yttrium nickel phosphide (YNiP) (space group P6<sub>3</sub>/mmc) by r²SCAN => CIE 1976 lightness 68, a* coordinate in CIELAB color space 7, colour coordinate b* 7, CIELAB chroma 10
Rh3Sb (space group Pm-3m) by r²SCAN => CIE 1976 lightness 86, a* coordinate in CIELAB color space 0.00, colour coordinate b* -1, CIELAB chroma 1
Mg2IrP (space group Amm2) by r²SCAN => CIE 1976 lightness 76, a* coordinate in CIELAB color space 4, colour coordinate b* 0.00, CIELAB chroma 4
ordered LaSn<sub>0.5</sub>Ge<sub>0.5</sub> (space group P2<sub>1</sub>/m) by r²SCAN => CIE 1976 lightness 73, a* coordinate in CIELAB color space 1, colour coordinate b* 1, CIELAB chroma 1
RbAu2In2 (space group C2/m) by r²SCAN => CIE 1976 lightness 79, a* coordinate in CIELAB color space 3, colour coordinate b* 2, CIELAB chroma 4
intermetallic YRhCu<sub>4</sub> (space group Cmmm) by r²SCAN => CIE 1976 lightness 86, a* coordinate in CIELAB color space -1, colour coordinate b* 5, CIELAB chroma 5
MoCu5 (space group P4/mmm) by r²SCAN => CIE 1976 lightness 83, a* coordinate in CIELAB color space 4, colour coordinate b* 6, CIELAB chroma 7
GdSi (space group Pnma) by r²SCAN => CIE 1976 lightness 71, a* coordinate in CIELAB color space 0.00, colour coordinate b* -1, CIELAB chroma 1
titanium niobium copper germanide (TiNbCu<sub>2</sub>Ge<sub>4</sub>) (space group P4mm) by r²SCAN => CIE 1976 lightness 79, a* coordinate in CIELAB color space 0.00, colour coordinate b* 1, CIELAB chroma 1
MAB phase AlMn<sub>2</sub>B<sub>2</sub> (space group Cmmm) by r²SCAN => CIE 1976 lightness 73, a* coordinate in CIELAB color space 3, colour coordinate b* 1, CIELAB chroma 3
Zr3RhGa3Ge2 (space group P-62m) by r²SCAN => CIE 1976 lightness 76, a* coordinate in CIELAB color space 4, colour coordinate b* -1, CIELAB chroma 4
magnesium titanium tantalum nitride (Mg<sub>3</sub>TiTa<sub>3</sub>N<sub>8</sub>) (space group R-3m) by r²SCAN => CIE 1976 lightness 60, a* coordinate in CIELAB color space -4, colour coordinate b* -9, CIELAB chroma 10
intermetallic AcAg<sub>2</sub> (space group P6/mmm) by r²SCAN => CIE 1976 lightness 89, a* coordinate in CIELAB color space 0.00, colour coordinate b* 12, CIELAB chroma 12
intermetallic Sr<sub>2</sub>RhSn<sub>8</sub> (space group P4/mmm) by r²SCAN => CIE 1976 lightness 88, a* coordinate in CIELAB color space 0.00, colour coordinate b* 4, CIELAB chroma 4
palladium silver antimonide (Pd<sub>3</sub>Ag<sub>2</sub>Sb<sub>2</sub>) (space group R-3m) by r²SCAN => CIE 1976 lightness 79, a* coordinate in CIELAB color space 1, colour coordinate b* 9, CIELAB chroma 9
intermetallic TiVMn<sub>2</sub> (space group P4/mmm) by r²SCAN => CIE 1976 lightness 74, a* coordinate in CIELAB color space 2, colour coordinate b* -1, CIELAB chroma 2
intermetallic HfFeNiAl (space group F-43m) by r²SCAN => CIE 1976 lightness 73, a* coordinate in CIELAB color space 2, colour coordinate b* 6, CIELAB chroma 6
Cu6AuAl (space group P-6m2) by r²SCAN => CIE 1976 lightness 88, a* coordinate in CIELAB color space 1, colour coordinate b* 8, CIELAB chroma 9
intermetallic Sc<sub>6</sub>Ni<sub>2</sub>Ag (space group Immm) by r²SCAN => CIE 1976 lightness 77, a* coordinate in CIELAB color space 0.00, colour coordinate b* 3, CIELAB chroma 3
intermetallic LaCu<sub>2</sub>Au<sub>4</sub> (space group I4/mmm) by r²SCAN => CIE 1976 lightness 80, a* coordinate in CIELAB color space 3, colour coordinate b* 5, CIELAB chroma 6
Ti5Rh3 (space group P4/mmm) by r²SCAN => CIE 1976 lightness 80, a* coordinate in CIELAB color space 0.00, colour coordinate b* 8, CIELAB chroma 8
intermetallic Y<sub>2</sub>IrAl<sub>8</sub> (space group P4/mmm) by r²SCAN => CIE 1976 lightness 79, a* coordinate in CIELAB color space 1, colour coordinate b* -3, CIELAB chroma 3
scandium cobalt iridium boride (ScCo<sub>2</sub>IrB) (space group P4/mmm) by r²SCAN => CIE 1976 lightness 76, a* coordinate in CIELAB color space 2, colour coordinate b* 1, CIELAB chroma 2
intermetallic Sc<sub>5</sub>Ir<sub>2</sub> (space group C2/c) by r²SCAN => CIE 1976 lightness 74, a* coordinate in CIELAB color space 1, colour coordinate b* 7, CIELAB chroma 7